DFT results

r2SCAN+rVV10 run on (100) ZrTiGeSi3 surface (C2), 8.7 Å slab finished: DOS near EF (about ±0.2 eV) = 0.449 states/eV per atom
GAM run on (10-11) bismuth surface (P63/mmc), 7.7 Å slab (remark: doubtful) finished: DOS near EF (about ±0.2 eV) = 0.944 states/eV per atom
r²SCAN run on (101) Ta4VMo surface (P4/mmm), 12.1 Å slab finished: DOS near EF (about ±0.2 eV) = 1.067 states/eV per atom
PBEsol run on WRh2Cu, (100)-cut slab, ~8 Å thick ({110} of the parent tetragonal lattice) finished: DOS near EF (about ±0.2 eV) = 1.034 states/eV per atom
r²SCAN run on (110) La3Cu2Zn surface (P4/mmm), 10.3 Å slab finished: DOS near EF (about ±0.2 eV) = 0.964 states/eV per atom
r²SCAN run on (110) Fe2AlSi surface (P4/mmm), 11.8 Å slab finished: DOS near EF (about ±0.2 eV) = 0.451 states/eV per atom, spin polarization around the Fermi energy = -27.72 %, highest spin moment of any atom = 2.280 μ_B
PBEsol run on (110) L21 TiRu2Ge surface, 6.4 Å slab (remark: doubtful) finished: DOS near EF (about ±0.2 eV) = 0.757 states/eV per atom
r²SCAN run on (11-20) Pt3Cu4 surface (R3m), 4.0 Å slab finished: DOS near EF (about ±0.2 eV) = 1.098 states/eV per atom
PBEsol run on (110) Pd5Zn4Al surface (P4/mmm), 6.6 Å slab finished: DOS near EF (about ±0.2 eV) = 0.299 states/eV per atom
BLYP run on Ti3V2C5, (010)-cut slab, approx. thickness 8 Å, Ta instead of the outermost Ti finished: DOS near EF (about ±0.2 eV) = 0.409 states/eV per atom
HSE06 run on CuFeSb, (100)-cut slab, approx. thickness 8 Å, Mn instead of the outermost Cu finished: DOS near EF (about ±0.2 eV) = 0.289 states/eV per atom, spin polarization around the Fermi energy = 43.25 %, highest spin moment of any atom = 4.266 μ_B
GAM run on (100) Ti2TaW2Mo4 surface (C2/m), 12.7 Å slab finished: DOS near EF (about ±0.2 eV) = 0.922 states/eV per atom
HSE06 run on SrTl3, (111)-cut slab, ≈8-Å-thick layer (remark: doubtful: the k-mesh, or the interpolation on it, may be too coarse) finished: DOS near EF (about ±0.2 eV) = 0.605 states/eV per atom
HSE06 run on (10-10) Cu5Al surface (P-62m), 15.3 Å slab finished: DOS near EF (about ±0.2 eV) = 0.257 states/eV per atom
r2SCAN+SOC run on (11-20) Sc4Pt2AgZn surface (R-3m), 11.6 Å slab finished: DOS near EF (about ±0.2 eV) = 0.656 states/eV per atom
LDA run on CaIn2Ir4Sn4, (001)-cut slab, ≈14-Å-thick layer with the outermost Sn substituted by Ge, indices in the ordered crystal's lattice basis finished: DOS near EF (about ±0.2 eV) = 0.442 states/eV per atom